| formula | space group | system | theory | remark | result |
|---|---|---|---|---|---|
| Si | - | pair made of a substitutional B impurity and a substitutional Au impurity, charge 0, spin 1, about C1 symmetry, nucleus: Si with 4 Si at 2.35 to 2.36 Å, 6.81 Å from the atom with the most spin | HSE06 | the ground state is unsure | net spin within the atom's Voronoi cell 0.030 electrons; integrated s spin density inside the atomic PAW sphere 0.002 electrons; p-orbital spin population in the atom's PAW sphere 0.012 electrons; d contribution to the site's PAW-sphere spin magnetisation 0.001 electrons |
| 4H-SiC | P63mc | Ge on Si's site next to a vacancy of C, 4H polytype, charge +1, spin 1/2, on the hexagonal site of Si and the quasi-cubic site of C, about Cs symmetry, nucleus: Si with 3 C at 1.85 to 1.90 Å, with the most spin, mean of 2 alike | r2SCAN on HSE06 geometries | - | net spin within the atom's Voronoi cell 0.164 electrons |
| β-Si3N4 | - | pair made of an O interstitial and C on the N site, charge 0, spin 1/2, on the N site with 3 Si at a mean 1.74 Å, about Cs symmetry, nucleus: Si with 4 N at 1.73 to 1.74 Å, 4.81 Å from the atom with the most spin, mean of 2 alike | DD-PBE0 on HSE06 geometries | - | net spin within the atom's Voronoi cell 0.003 electrons |